Task: estimate the HSE06 on r2SCAN+rVV10 geometries result for an antiparallel bilayer of CdI2-type CaCl2 on InSe in AbbA BaC stacking (stacking listed bottom to top, anions in uppercase, layers strained to a common in-plane lattice constant) (remark: not checked against measurements).
Answer: theoretical energy gap 2.34 eV

Task: estimate the HSE06 on r2SCAN+rVV10 geometries result for the polar o-phase of HfO2 (Pca2_1) with Si substituting 6.25% of the cations and 3.12% of the O sites left vacant without charge compensation (relaxed lattice parameters and positions (zero stress), one Hf30Si2O62 SQS, no configurational averaging) (remark: not checked against measurements).
Answer: theoretical energy gap (counting any defect levels) 2.28 eV

Task: estimate the rev-vdW-DF2 with spin-orbit coupling result for a bilayer of WSSe (S-W-Se from the bottom) in AbA CbC stacking (sites lettered from the bottom, anions in capitals) (remark: not checked against measurements).
Answer: theoretical energy gap 0.79 eV

Q: What does HSE06 on r2SCAN+rVV10 geometries give for Pca2₁ ZrO2 with 3.12% Sr on cation sites, compensated by vacancies on 1.56% of O sites ((111) growth plane, 0% biaxial strain, disorder represented by a single quasi-random Zr31SrO63 supercell) (remark: not checked against measurements)?
A: The theoretical energy gap (counting any defect levels) is 5.07 eV.

Task: estimate the HSE06 on r2SCAN+rVV10 geometries result for zinc and titanium co-doped AlN, hexagonal BN-like polymorph with planarity enforced, 4.17% and 4.17% of cation sites respectively (relaxed lattice parameters and positions (zero stress), one Al44Zn2Ti2N48 SQS, no configurational averaging) (remark: this method missed its lab check).
Answer: theoretical energy gap (counting any defect levels) 3.11 eV

Q: What does HSE06 on r2SCAN+rVV10 geometries give for P21/c-Hf0.5Zr0.5O2 (-2% biaxial strain relative to the polar phase's (111) plane, lowest-energy orientation for this phase, one Hf16Zr16O64 SQS cell) (remark: not checked against measurements; the monoclinic phase is strongly distorted)?
A: The theoretical energy gap is 5.90 eV.

Task: estimate the r2SCAN result for rs-GaN with 16.7 cation% Zn and 16.7 cation% Hf (relaxed lattice parameters and positions (zero stress), one Ga32Zn8Hf8N48 SQS, no configurational averaging) (remark: the same calculation in HSE06 missed its lab check).
Answer: theoretical energy gap (counting any defect levels) 1.76 eV

Task: estimate the r2SCAN result for t-phase Hf0.5Zr0.5O2 (P42/nmc) with 3.12% Sr (cation-site basis) and 1.56% compensating O vacancies (O-site basis) (-2% biaxial strain relative to the polar phase's (111) plane, lowest-energy orientation for this phase, one Zr16Hf15SrO63 SQS cell) (remark: not checked against measurements; the tetragonal cell is distorted, and is tetragonal only on average).
Answer: theoretical energy gap (counting any defect levels) 4.33 eV

Q: What does HSE06 on r2SCAN+rVV10 geometries give for t-phase ZrO2 (P42/nmc) with 6.25% Sr (cation-site basis) and 3.12% compensating O vacancies (O-site basis) (-2% biaxial strain relative to the polar phase's (111) plane, lowest-energy orientation for this phase, one Zr30Sr2O62 SQS cell) (remark: not checked against measurements; the tetragonal cell is distorted, and is tetragonal only on average)?
A: The theoretical energy gap (counting any defect levels) is 5.59 eV.

Q: What does DD-PBE0 on r2SCAN+rVV10 geometries give for perovskite-phase SrTiO3 ((001) film at +2% biaxial strain, space group Ima2) (remark: not checked against measurements)?
A: The theoretical energy gap is 3.81 eV.

Q: What does r2SCAN+rVV10 give for zinc blende AlN with Ca on 25% of the cation sites and Si on 25% of the cation sites (stress-free, one quasi-random Al24Ca12Si12N48 cell) (remark: the same calculation in HSE06 missed its lab check)?
A: The theoretical energy gap (counting any defect levels) is 2.20 eV.

Q: What does HSE06 on r2SCAN+rVV10 geometries give for wurtzite AlN doped with Be on 6.25% of cation sites and charge-compensated by vacancies on 2.08% of the N sites (stress-free, single Al45Be3N47 special quasirandom structure, lowest-barrier path found without constraints for polarization reversal in 48 formula units)?
A: The theoretical energy gap (at the transition state) is 2.79 eV.

Q: What does HSE06 on r2SCAN+rVV10 geometries give for the 180° domain wall on (10-10) in wurtzite GaN (the zigzag inversion boundary IDB*, at +2% biaxial strain across the polar axis) (remark: not checked against measurements; small changes of the gap are unreliable)?
A: The theoretical energy gap (of a single domain, on the supercell's k-mesh) is 2.95 eV, the theoretical energy gap (with the walls, on the supercell's k-mesh) is 2.92 eV, the E_VBM − E_VBM(single domain) is 0.04 eV and the ΔE_CBM (vs. single domain) is 0.01 eV.

Q: What does r2SCAN+rVV10 give for the 180° domain wall on (110) in polar orthorhombic (Pca21) Zr0.75Hf0.25O2 (a twin that exchanges a and b, by the operation (b,-a,-c), cations ordered with one Hf in each 12-atom cell) (remark: not checked against measurements)?
A: The theoretical energy gap (of a single domain, on the supercell's k-mesh) is 4.48 eV, the theoretical energy gap (with the walls, on the supercell's k-mesh) is 4.28 eV, the E_VBM − E_VBM(single domain) is 0.05 eV and the ΔE_CBM (vs. single domain) is -0.15 eV.

Q: What does r2SCAN+rVV10 give for perovskite-phase PbTiO3 ((001) epitaxial film at a biaxial misfit strain of -3%, P4mm phase) (remark: not checked against measurements; functionals give different forms of the perovskite cell)?
A: The theoretical energy gap is 2.06 eV.

Q: What does r2SCAN+rVV10 give for the 180° domain wall on (21-30) in wurtzite AlN (an IDB* with a kink every 2½ cells, whose step moves those kinks, at +5% biaxial strain across the polar axis) (remark: not checked against measurements; small changes of the gap are unreliable)?
A: The theoretical energy gap (of a single domain, on the supercell's k-mesh) is 3.86 eV, the theoretical energy gap (with the walls, on the supercell's k-mesh) is 3.78 eV, the E_VBM − E_VBM(single domain) is 0.06 eV and the ΔE_CBM (vs. single domain) is -0.03 eV.

Task: estimate the HSE06 on r2SCAN+rVV10 geometries result for antipolar orthorhombic (Pbca) Hf0.5Zr0.5O2 with La on 6.25% of the cation sites and F on 3.12% of the anion sites (stress-free, one quasi-random Hf15Zr15La2O62F2 cell) (remark: not checked against measurements).
Answer: theoretical energy gap (counting any defect levels) 5.50 eV

Q: What does HSE06 on r2SCAN+rVV10 geometries give for NdScO3 (4H) (sp. gr. P31c, zero applied stress) (remark: not checked against measurements; the 4H hexagonal cell's phonons weren't tested; 4f levels left out)?
A: The theoretical energy gap is 5.54 eV.

Q: What does HSE06 on r2SCAN+rVV10 geometries give for tetragonal (P42/nmc) Hf0.5Zr0.5O2 with uncompensated vacancies on 3.12% of the O sites (stress-free, one quasi-random Hf16Zr16O62 cell) (remark: not checked against measurements)?
A: The theoretical energy gap (counting any defect levels) is 1.93 eV.

Task: estimate the r2SCAN result for zinc blende Al0.75Sc0.25N with Ge on 12.5% of the cation sites and compensating vacancies on 4.17% of the cation sites (stress-free, one quasi-random Al28Sc12Ge6N48 cell) (remark: the same calculation in HSE06 missed its lab check).
Answer: theoretical energy gap (counting any defect levels) 2.13 eV

Task: estimate the r2SCAN result for (Y, Ta) co-doped monoclinic ZrO2 (P21/c) with 12.5% Y and 12.5% Ta on the cation sites (relaxed lattice parameters and positions (zero stress), one Zr24Y4Ta4O64 SQS, no configurational averaging) (remark: not checked against measurements).
Answer: theoretical energy gap (counting any defect levels) 3.86 eV

Task: estimate the DD-PBE0 on r2SCAN+rVV10 geometries result for Na1 Nb1 O3 (Cc) (remark: functionals give different space groups).
Answer: theoretical energy gap 4.52 eV
Experiment gives Na1 Nb1 O3 (perovskite, Pbcm) a band gap of 3.3 eV.

Task: estimate the r2SCAN+rVV10 result for a 180° domain wall on the (100) plane of Pca2_1 HfO2 (tetragonal mode not reversed, polar layers shifted ½ cell, strain ⊥ P: -3% along a, 0% along b) (remark: not checked against measurements).
Answer: theoretical energy gap (of a single domain, on the supercell's k-mesh) 4.92 eV, theoretical energy gap (with the walls, on the supercell's k-mesh) 4.82 eV, E_VBM − E_VBM(single domain) 0.07 eV and ΔE_CBM (vs. single domain) -0.03 eV

Q: What does r2SCAN+rVV10 give for tetragonal (P42/nmc) HfO2 with Mg on 3.12% of the cation sites and compensating vacancies on 1.56% of the O sites (clamped to the polar phase's (111) plane at -2% biaxial strain, in its own lowest orientation, one quasi-random Hf31MgO63 cell) (remark: not checked against measurements; the tetragonal cell is distorted, and is tetragonal only on average)?
A: The theoretical energy gap (counting any defect levels) is 4.85 eV.